Computed values

ZrO2:(Ge,Sn) in the polar Pca2₁ phase, on 3.12% and 3.12% of cation sites respectively, stress-free, one Zr30GeSnO64 SQS, homogeneous ferroelectric reversal, oxygen shifting across the cation planes via the Pbcm phase by r2SCAN+rVV10 (remark: not checked against measurements) -> energy barrier to polarisation reversal, ΔE_b 135.4 meV per formula unit, ΔE between final and initial polarization states, E_final − E_initial, with dopants kept on their original sites 1.0 meV per formula unit, P_s = ΔP/2 along the c axis 72.6 μC cm⁻²